Calculated properties

- CaMgSb (No. 139): MS-PBEl formation energy -0.7 eV/atom
- CaSrBiAsO₆ (No. 146): PBEsol formation energy -2.0 eV/atom
- Ac₃LuO₄Se₂ (No. 8): r2SCAN+D3(BJ) (remark: doubtful: it includes the strain energy of another functional's geometry) formation energy -3.3 eV/atom
- Li₃BrICl (No. 9): r2SCAN+D3(BJ) (remark: doubtful: it includes the strain energy of another functional's geometry) formation energy -1.9 eV/atom